Computed values

* clean (110) surface of molybdenum, C atom (in C5MoO5; bonded to O and Mo, and to 3 Mo of the surface; one of 3 alike) of the adsorbed product of the step Mo(CO)6 → Mo(CO)5* + CO*, coverage 0.89 per nm²: r2SCAN on r2SCAN+rVV10 geometries (remark: the product may have lower forms) Bader charge of C (ground state) 0.01 e, Bader charge of C (with the core hole, counting its charge) -0.59 e, adsorbate's gain of Bader electrons with the core hole (which overstates the charge transfer) 1.07, range of the initial-state C 1s shifts over the like atoms (highest less lowest) 0.26 eV